## Sn2CaBr6 (space group C2/m)
LDA results
remark: doubtful
hole effective mass m_h* harmonically averaged over directions: 0.858 m₀

## ordered In0.4Ga0.2Al0.4As (space group C2)
r2SCAN-L results
hole effective mass m_h* harmonically averaged over directions: 0.162 m₀